Computed values

amorphous oxide with a metal composition of In:Ga:Zn = 10:1:1, O atom (bonded to 4 In at 2.14 to 2.40 Å), sample 2, generated by quenching, no defect introduced by HSE06 on r2SCAN geometries (remark: such values missed their lab check; a learned potential made the glass) → quadrupole coupling C_Q of ¹⁷O 3.99 MHz
amorphous oxide with a metal composition of In:Ga:Zn = 2:1:3, O atom (bonded to 1 In, 1 Ga and 2 Zn; 2.77 Å from the defect) at an O vacancy holding one H (charge +1; as H on metal; the missing O was bonded to 1 In, 2 Ga and 1 Zn; nearest metals Ga at 1.8 Å, Zn at 2.0 Å, Ga at 2.3 Å, In at 2.6 Å and In at 3.3 Å) by HSE06 on r2SCAN geometries (remark: such values missed their lab check; a learned potential made the glass) → quadrupole coupling C_Q of ¹⁷O 2.07 MHz
low-density a-InGaZnO₄ model with ρ = 5.53 g·cm⁻³, O atom (bonded to 3 In and 1 Ga; 3.32 Å from the defect) at an O vacancy holding one H (charge +1; as H on metal; the missing O was bonded to 4 In; nearest metals In at 2.2 Å, In at 2.3 Å, In at 2.5 Å, In at 2.5 Å and Ga at 3.5 Å) by r2SCAN meta-GGA (remark: such values missed their lab check; a learned potential made the glass) → quadrupole coupling C_Q of ¹⁷O -1.68 MHz, field-gradient asymmetry η 0.20
amorphous oxide with a metal composition of In:Ga:Zn = 1:3:2, O atom (bonded to 1 In and 2 Ga; 3.06 Å from the defect) at an O vacancy (charge +2; the missing O was bonded to 2 In and 1 Zn; nearest metals In at 2.2 Å, In at 2.5 Å, Zn at 2.7 Å, Ga at 3.4 Å and Ga at 3.5 Å) by r2SCAN meta-GGA (remark: such values missed their lab check; a learned potential made the glass; includes a lasting rearrangement of the glass) → quadrupole coupling C_Q of ¹⁷O 4.22 MHz, field-gradient asymmetry η 0.72
am-In₂O₃, O atom (bonded to 3 In at 2.08 to 2.10 Å), sample 1, generated by quenching, no defect introduced by HSE06 on r2SCAN geometries (remark: such values missed their lab check; a learned potential made the glass) → quadrupole coupling C_Q of ¹⁷O -2.49 MHz
indium zinc oxide (amorphous, 1 In per 1 Zn), O atom (bonded to 4 In; 3.12 Å from the defect) at interstitial H (charge -1; as H on metal; nearest metals In at 1.8 Å, In at 2.0 Å, In at 2.9 Å, In at 2.9 Å and In at 3.0 Å) by HSE06 on r2SCAN geometries (remark: such values missed their lab check; a learned potential made the glass; usually not the lowest form at this charge) → quadrupole coupling C_Q of ¹⁷O -2.69 MHz
amorphous oxide with a metal composition of In:Ga:Zn = 2:3:1, O atom (bonded to 1 In, 2 Ga and 1 Zn at 1.82 to 2.29 Å), sample 2, generated by quenching, no defect introduced by r2SCAN with semicore states (remark: such values missed their lab check; a learned potential made the glass) → quadrupole coupling C_Q of ¹⁷O -3.67 MHz
amorphous In-Ga-Zn oxide (In:Ga:Zn = 4:2:3), O atom (bonded to 2 In and 2 Zn; 3.63 Å from the defect) at interstitial H (charge -1; as a hydroxyl; nearest metals Zn at 2.3 Å, Zn at 2.3 Å, Zn at 2.5 Å, In at 2.7 Å and In at 3.1 Å) by LAK on r2SCAN geometries (remark: such values missed their lab check; a learned potential made the glass; it may ionize in a larger cell; metals trap two of the electrons, and in HSE06 such forms are almost never as stable as charge +1) → quadrupole coupling C_Q of ¹⁷O -2.54 MHz
amorphous In-Ga-Zn oxide (In:Ga:Zn = 1:1:2), O atom (bonded to 1 In and 2 Zn; 3.06 Å from the defect) at an O vacancy holding two H (charge +2; as one H on metal and a hydroxyl; the missing O was bonded to 1 In and 3 Zn; nearest metals Zn at 2.0 Å, Zn at 2.0 Å, In at 2.1 Å, Zn at 2.4 Å and Zn at 3.6 Å) by r2SCAN meta-GGA (remark: such values missed their lab check; a learned potential made the glass) → quadrupole coupling C_Q of ¹⁷O 4.87 MHz, field-gradient asymmetry η 0.57
amorphous oxide with a metal composition of In:Ga:Zn = 2:1:1, O atom (bonded to 2 In and 1 Ga; 2.73 Å from the defect) at interstitial H (charge +1; as a hydroxyl; nearest metals Ga at 2.4 Å, In at 2.5 Å, Zn at 2.6 Å, In at 2.6 Å and Zn at 3.0 Å) by HSE06 on r2SCAN geometries (remark: such values missed their lab check; a learned potential made the glass) → quadrupole coupling C_Q of ¹⁷O 4.39 MHz
amorphous In-Ga-Zn oxide (In:Ga:Zn = 4:1:1), O atom (bonded to 3 In and 1 Zn; 2.91 Å from the defect) at an O vacancy holding one H (charge +1; as H on metal; the missing O was bonded to 2 In and 1 Ga; nearest metals In at 2.0 Å, In at 2.2 Å, Ga at 2.9 Å, In at 3.3 Å and In at 3.9 Å) by HSE06 on r2SCAN geometries (remark: such values missed their lab check; a learned potential made the glass; includes a lasting rearrangement of the glass) → quadrupole coupling C_Q of ¹⁷O 2.91 MHz
amorphous oxide with a metal composition of In:Ga:Zn = 5:1:3, O atom (bonded to 3 In and 1 Zn; 3.32 Å from the defect) at an O vacancy (charge +2; the missing O was bonded to 3 In; nearest metals In at 2.1 Å, In at 2.4 Å, In at 2.5 Å, Ga at 3.1 Å and Zn at 3.5 Å) by LAK on r2SCAN geometries (remark: such values missed their lab check; a learned potential made the glass; the sign means little, as η is near 1) → quadrupole coupling C_Q of ¹⁷O -1.13 MHz
am-Ga₂O₃, O atom (bonded to 3 Ga; 3.35 Å from the defect) at an O vacancy (charge 0; the missing O was bonded to 3 Ga; nearest metals Ga at 1.5 Å, Ga at 1.6 Å, Ga at 2.5 Å, Ga at 3.3 Å and Ga at 3.3 Å) by LAK on r2SCAN geometries (remark: such values missed their lab check; a learned potential made the glass) → quadrupole coupling C_Q of ¹⁷O 5.79 MHz
amorphous In-Zn oxide (In:Zn = 5:1), O atom (bonded to 3 In; 3.49 Å from the defect) at interstitial H (charge +1; as a hydroxyl; nearest metals In at 2.4 Å, Zn at 2.5 Å, In at 2.6 Å, Zn at 2.9 Å and In at 3.2 Å) by LAK on r2SCAN geometries (remark: such values missed their lab check; a learned potential made the glass) → quadrupole coupling C_Q of ¹⁷O 4.06 MHz
indium gallium oxide (amorphous, 3 In per 1 Ga), O atom (bonded to 1 In and 2 Ga; 3.00 Å from the defect) at an O vacancy holding two H (charge 0; as two H on metals; the missing O was bonded to 1 In and 2 Ga; nearest metals Ga at 1.9 Å, Ga at 2.0 Å, In at 2.3 Å, In at 3.2 Å and Ga at 3.2 Å) by LAK on r2SCAN geometries (remark: such values missed their lab check; a learned potential made the glass) → quadrupole coupling C_Q of ¹⁷O 4.10 MHz
indium zinc oxide (amorphous, 1 In per 2 Zn), O atom (bonded to 2 In and 2 Zn; 3.51 Å from the defect) at an O vacancy holding one H (charge +1; as H on metal; the missing O was bonded to 2 In and 2 Zn; nearest metals Zn at 2.0 Å, Zn at 2.1 Å, In at 2.1 Å, In at 2.4 Å and Zn at 3.4 Å) by LAK on r2SCAN geometries (remark: such values missed their lab check; a learned potential made the glass) → quadrupole coupling C_Q of ¹⁷O 1.91 MHz
amorphous oxide with a metal composition of In:Ga:Zn = 3:1:1, O atom (bonded to 4 Zn at 1.96 to 2.05 Å), sample 4, generated by quenching, no defect introduced by r2SCAN with semicore states (remark: such values missed their lab check; a learned potential made the glass) → quadrupole coupling C_Q of ¹⁷O -0.81 MHz
indium gallium oxide (amorphous, 1 In per 1 Ga), O atom (bonded to 1 In and 2 Ga at 1.83 to 2.05 Å), sample 4, generated by quenching, no defect introduced by HSE06 on r2SCAN geometries (remark: such values missed their lab check; a learned potential made the glass) → quadrupole coupling C_Q of ¹⁷O 6.06 MHz
amorphous oxide with a metal composition of In:Ga:Zn = 3:1:2, O atom (bonded to 2 In, 1 Ga and 1 Zn; 3.06 Å from the defect) at an O vacancy (charge +2; the missing O was bonded to 2 In and 2 Zn; nearest metals Zn at 1.9 Å, In at 2.2 Å, In at 2.3 Å, Zn at 2.5 Å and In at 3.6 Å) by HSE06 on r2SCAN geometries (remark: such values missed their lab check; a learned potential made the glass; the sign means little, as η is near 1) → quadrupole coupling C_Q of ¹⁷O 3.65 MHz
amorphous Ga-Zn oxide (Ga:Zn = 2:1), O atom (bonded to 2 Ga and 1 Zn; 3.68 Å from the defect) at an O vacancy holding one H (charge +1; as H on metal; the missing O was bonded to 2 Ga and 1 Zn; nearest metals Ga at 1.8 Å, Zn at 2.0 Å, Ga at 2.5 Å, Zn at 3.1 Å and Ga at 3.3 Å) by r2SCAN meta-GGA (remark: such values missed their lab check; a learned potential made the glass) → quadrupole coupling C_Q of ¹⁷O 5.01 MHz, field-gradient asymmetry η 0.85
indium gallium oxide (amorphous, 1 In per 2 Ga), O atom (bonded to 1 In and 2 Ga; 2.94 Å from the defect) at an O vacancy (charge +2; the missing O was bonded to 2 In and 2 Ga; nearest metals In at 2.1 Å, Ga at 2.4 Å, Ga at 2.5 Å, In at 2.5 Å and Ga at 3.6 Å) by LAK on r2SCAN geometries (remark: such values missed their lab check; a learned potential made the glass) → quadrupole coupling C_Q of ¹⁷O 5.04 MHz
amorphous oxide with a metal composition of In:Ga:Zn = 5:1:6, O atom (bonded to 1 In and 3 Zn; 3.25 Å from the defect) at an O vacancy (charge 0; the missing O was bonded to 2 In and 2 Zn; nearest metals In at 1.4 Å, Zn at 2.2 Å, Zn at 2.6 Å, Zn at 2.6 Å and In at 2.7 Å) by HSE06 on r2SCAN geometries (remark: such values missed their lab check; a learned potential made the glass) → quadrupole coupling C_Q of ¹⁷O 3.20 MHz
indium zinc oxide (amorphous, 1 In per 5 Zn), O atom (bonded to 1 In and 3 Zn; 2.96 Å from the defect) (the higher in coupling of 2 such) at an O vacancy holding one H (charge +1; as H on metal; the missing O was bonded to 4 Zn; nearest metals Zn at 1.9 Å, Zn at 2.0 Å, Zn at 2.0 Å, Zn at 2.8 Å and Zn at 3.1 Å) by r2SCAN meta-GGA (remark: such values missed their lab check; a learned potential made the glass) → quadrupole coupling C_Q of ¹⁷O 2.72 MHz, field-gradient asymmetry η 0.42
indium zinc oxide (amorphous, 1 In per 3 Zn), O atom (bonded to 3 In and 1 Zn; 2.56 Å from the defect) at an O vacancy (charge +2; the missing O was bonded to 1 In and 3 Zn; nearest metals Zn at 2.1 Å, In at 2.2 Å, Zn at 2.3 Å, Zn at 2.4 Å and In at 3.4 Å) by LAK on r2SCAN geometries (remark: such values missed their lab check; a learned potential made the glass; includes a lasting rearrangement of the glass) → quadrupole coupling C_Q of ¹⁷O -3.71 MHz